DFT results

a lone molybdenum (Mo) atom on free-standing pristine monolayer 1H-MoS2, lattice stretched 4% in both in-plane directions was studied in HSE06+rVV10 on r2SCAN+rVV10 geometries (remark: the same calculation in r2SCAN+rVV10 missed its lab check; may not be converged), where its energy relative to the free atom (at the transition state for passing through) equals -1.80 eV.

Within RPBE-D3(0) on r2SCAN+rVV10 geometries, one O atom on free-standing monolayer 1H-MoS2 with O in place of one S of the upper face (remark: r2SCAN+rVV10 missed the one such barrier measured; bonds of the sheet break open; changing places with one of the sheet's atoms may be far easier; partly strain, at r2SCAN+rVV10's lattice constant) is found to have an energy relative to the free atom (at the transition state for passing through) of 0.34 eV, an energy relative to ½ O2 (at the transition state for passing through) of 3.22 eV and an energy relative to an adatom on the pristine sheet (at the transition state for passing through) of 3.75 eV.

Within rev-vdW-DF2 on r2SCAN+rVV10 geometries, one In atom on free-standing pristine monolayer 1T-HfS2 (remark: the same calculation in r2SCAN+rVV10 missed its lab check; may not be converged) is found to have an energy relative to the free atom (at the transition state for passing through) of 3.17 eV.

one K atom on free-standing monolayer 1H-NbS2 with one S vacancy in the upper face was studied in r2SCAN+rVV10 on rev-vdW-DF2 geometries (remark: this method missed its lab check; noisy, as this method makes the sheet falsely magnetic), where its energy relative to the free atom (at the transition state for passing through) equals 2.90 eV and its energy relative to an adatom on the pristine sheet (at the transition state for passing through) equals 6.54 eV.

lone titanium atom on a free-standing one-layer 1T-PtS2 membrane with one missing S atom in the top face was studied in RPBE on r2SCAN+rVV10 geometries (remark: the same calculation in r2SCAN+rVV10 missed its lab check; the top is a crossing of two electronic states), where its energy relative to the free atom (at the transition state for passing through) equals -3.19 eV.

Ni (single atom) / free-standing pristine 1L 1T-PtSe2 was studied in RPBE on r2SCAN+rVV10 geometries (remark: the same calculation in r2SCAN+rVV10 missed its lab check; may not be converged), where its energy relative to the free atom (at the transition state for passing through) equals -0.79 eV.

a lone tungsten (W) atom on free-standing pristine monolayer 1H-MoS2, lattice stretched 2% in both in-plane directions was studied in r2SCAN+rVV10 (remark: this method missed its lab check), where its energy relative to the free atom (at the transition state for passing through) equals -2.19 eV and its energy relative to bulk W (at the transition state for passing through) equals 6.17 eV.

a lone tungsten (W) atom on free-standing pristine monolayer 1H-WSe2, lattice stretched 4% in both in-plane directions was studied in RPBE on r2SCAN+rVV10 geometries (remark: the same calculation in r2SCAN+rVV10 missed its lab check; the top is a crossing of two electronic states), where its energy relative to the free atom (at the transition state for passing through) equals -0.58 eV.

Within HSE06-D3(BJ) on r2SCAN+rVV10 geometries, a single S atom on a pristine freestanding hexagonal SiO2 bilayer (remark: r2SCAN+rVV10 missed the one such barrier measured; partly strain, at r2SCAN+rVV10's lattice constant) is found to have an energy relative to the free atom (at the transition state for passing through) of 0.58 eV.

Within RPBE-D3(0) on r2SCAN+rVV10 geometries, one Cl atom on free-standing pristine monolayer 1H-WS2 (remark: r2SCAN+rVV10 missed the one such barrier measured; partly strain, at r2SCAN+rVV10's lattice constant) is found to have an energy relative to the free atom (at the transition state for passing through) of 7.97 eV and an energy relative to ½ Cl2 (at the transition state for passing through) of 9.27 eV.

Within HSE06-D3(BJ) on r2SCAN+rVV10 geometries, the system of one Se atom and an unsupported graphene layer with one vacant C site (remark: r2SCAN+rVV10 missed the one such barrier measured; partly strain, at r2SCAN+rVV10's lattice constant) is found to have an energy relative to the free atom (at the transition state for passing through) of -2.02 eV.

one Re atom on free-standing pristine monolayer 1T-PtSe2 was studied in HSE06+rVV10 on r2SCAN+rVV10 geometries (remark: the same calculation in r2SCAN+rVV10 missed its lab check; may not be converged; a second code binds it more weakly), where its energy relative to the free atom (at the transition state for passing through) equals -2.81 eV.

single rhenium adatom on suspended monolayer WSe2 (1H polytype) without defects was studied in HSE06+rVV10 on r2SCAN+rVV10 geometries (remark: the same calculation in r2SCAN+rVV10 missed its lab check; a second code binds it more weakly), where its energy relative to the free atom (at the transition state for passing through) equals -0.48 eV.

one Ta atom on free-standing monolayer 1T-ZrS2 with one S vacancy in the upper face was studied in rev-vdW-DF2 on r2SCAN+rVV10 geometries (remark: the same calculation in r2SCAN+rVV10 missed its lab check; may not be converged), where its energy relative to the free atom (at the transition state for passing through) equals -4.37 eV and its energy relative to an adatom on the pristine sheet (at the transition state for passing through) equals 1.72 eV.

Within HSE06+rVV10 on r2SCAN+rVV10 geometries, Mn adatom on a free-standing 1T-PtS2 monolayer with a nearest-neighbour S divacancy across the layer, one vacancy in the top and one in the bottom face (remark: the same calculation in r2SCAN+rVV10 missed its lab check; the empty opening is metastable) is found to have an energy relative to the free atom (at the transition state for passing through) of -2.37 eV and an energy relative to an adatom on the pristine sheet (at the transition state for passing through) of -0.04 eV.

one Na atom on free-standing monolayer 1T-SnS2 with two S vacancies, one in each face and as close as they can be was studied in r2SCAN+rVV10 (remark: this method missed its lab check), where its energy relative to the free atom (at the transition state for passing through) equals -0.85 eV, its energy relative to bulk Na (at the transition state for passing through) equals 0.28 eV and its energy relative to an adatom on the pristine sheet (at the transition state for passing through) equals 1.52 eV.

one Ta atom adsorbed on free-standing monolayer h-BN with a six-atom (one-ring) hole whose 6 rim atoms are each capped by one H was studied in rev-vdW-DF2 on r2SCAN+rVV10 geometries (remark: the same calculation in r2SCAN+rVV10 missed its lab check), where its energy relative to the free atom (at the transition state for passing through) equals -1.14 eV and its energy relative to an adatom on the pristine sheet (at the transition state for passing through) equals -0.47 eV.

one In atom on a free-standing trigonal-prismatic (1H) MoSe2 monolayer lacking one Se atom in the upper face and the Se atom directly beneath it was studied in HSE06+rVV10 on r2SCAN+rVV10 geometries (remark: the same calculation in r2SCAN+rVV10 missed its lab check; the top is a crossing of two electronic states), where its energy relative to the free atom (at the transition state for passing through) equals -0.35 eV and its energy relative to an adatom on the pristine sheet (at the transition state for passing through) equals 0.97 eV.

one Ca atom on a free-standing trigonal-prismatic (1H) NbS2 monolayer lacking one S atom in the upper face and the S atom directly beneath it was studied in rev-vdW-DF2 (remark: the same calculation in r2SCAN+rVV10 missed its lab check), where its energy relative to the free atom (at the transition state for passing through) equals -1.82 eV, its energy relative to bulk Ca (at the transition state for passing through) equals 0.04 eV and its energy relative to an adatom on the pristine sheet (at the transition state for passing through) equals 3.35 eV.

Ir single atom on defective free-standing 1H-MoS2 monolayer with a four-atom vacancy (1 Mo + 3 neighbouring S) cut from the upper side was studied in RPBE on r2SCAN+rVV10 geometries (remark: the same calculation in r2SCAN+rVV10 missed its lab check; the top is a crossing of two electronic states), where its energy relative to the free atom (at the transition state for passing through) equals -7.14 eV and its energy relative to an adatom on the pristine sheet (at the transition state for passing through) equals -4.70 eV.

single niobium adatom on suspended monolayer MoSe2 (1H polytype) without defects was studied in RPBE on r2SCAN+rVV10 geometries (remark: the same calculation in r2SCAN+rVV10 missed its lab check), where its energy relative to the free atom (at the transition state for passing through) equals -1.14 eV.

Within RPBE on r2SCAN+rVV10 geometries, Cs (single atom) / free-standing pristine 1L 1T-PtSe2 (remark: the same calculation in r2SCAN+rVV10 missed its lab check; may not be converged) is found to have an energy relative to the free atom (at the transition state for passing through) of 4.09 eV.

Mo adatom on a free-standing 1T-PtS2 monolayer with a nearest-neighbour S divacancy across the layer, one vacancy in the top and one in the bottom face was studied in rev-vdW-DF2 on r2SCAN+rVV10 geometries (remark: the same calculation in r2SCAN+rVV10 missed its lab check; includes a lasting relaxation of the sheet; the empty opening is metastable), where its energy relative to the free atom (at the transition state for passing through) equals -3.91 eV and its energy relative to an adatom on the pristine sheet (at the transition state for passing through) equals -1.13 eV.

Within r2SCAN+rVV10, a single Ru adatom on suspended single-layer 1H-MoS2 in which one vertical S pair is replaced by O (remark: this method missed its lab check) is found to have an energy relative to the free atom (at the transition state for passing through) of 0.18 eV, an energy relative to bulk Ru (at the transition state for passing through) of 6.86 eV and an energy relative to an adatom on the pristine sheet (at the transition state for passing through) of 3.04 eV.

isolated Cs atom on defective free-standing ML 1H-TaS2 (one V_S, upper S sublayer) was studied in RPBE on rev-vdW-DF2 geometries (remark: the same calculation in r2SCAN+rVV10 missed its lab check), where its energy relative to the free atom (at the transition state for passing through) equals 5.82 eV and its energy relative to an adatom on the pristine sheet (at the transition state for passing through) equals 8.95 eV.

Within r2SCAN+rVV10, an isolated N atom on a free-standing pristine graphene sheet (remark: r2SCAN+rVV10 missed the one such barrier measured; bonds of the sheet break open) is found to have an energy relative to the free atom (at the transition state for passing through) of 4.01 eV and an energy relative to ½ N2 (at the transition state for passing through) of 8.79 eV.

one Ru atom on a free-standing 1H-WSe2 sheet with an isolated W vacancy was studied in RPBE on r2SCAN+rVV10 geometries (remark: the same calculation in r2SCAN+rVV10 missed its lab check; the saddle is unconfirmed), where its energy relative to the free atom (at the transition state for passing through) equals -3.74 eV and its energy relative to an adatom on the pristine sheet (at the transition state for passing through) equals -2.13 eV.

Within RPBE on r2SCAN+rVV10 geometries, one V atom on defect-free freestanding single-layer InSe (remark: the same calculation in r2SCAN+rVV10 missed its lab check; the highest hop lies on one face, not in the crossing) is found to have an energy relative to the free atom (at the transition state for passing through) of -1.10 eV.

Within HSE06+rVV10 on r2SCAN+rVV10 geometries, one Pt atom on free-standing graphene with a divacancy whose 4 rim atoms each carry one H (remark: the same calculation in r2SCAN+rVV10 missed its lab check; the highest hop lies on one face, not in the crossing) is found to have an energy relative to the free atom (at the transition state for passing through) of -1.25 eV and an energy relative to an adatom on the pristine sheet (at the transition state for passing through) of 0.35 eV.

Nb single atom on free-standing 1L h-BN with a four-atom vacancy cluster (one N plus three neighbours) terminated by 6 H, one per rim atom was studied in HSE06+rVV10 on r2SCAN+rVV10 geometries (remark: the same calculation in r2SCAN+rVV10 missed its lab check), where its energy relative to the free atom (at the transition state for passing through) equals 0.01 eV and its energy relative to an adatom on the pristine sheet (at the transition state for passing through) equals 0.93 eV.

Within r2SCAN+rVV10, one Hf atom on free-standing graphene with a divacancy whose 4 rim atoms are replaced by O (remark: this method missed its lab check) is found to have an energy relative to the free atom (at the transition state for passing through) of -4.55 eV, an energy relative to bulk Hf (at the transition state for passing through) of 2.14 eV and an energy relative to an adatom on the pristine sheet (at the transition state for passing through) of -2.91 eV.

Within RPBE on r2SCAN+rVV10 geometries, one Hf atom on free-standing pristine monolayer 1H-MoSe2 (remark: the same calculation in r2SCAN+rVV10 missed its lab check; the top is a crossing of two electronic states; a lower path may be missing; the highest hop lies on one face, not in the crossing) is found to have an energy relative to the free atom (at the transition state for passing through) of -1.15 eV.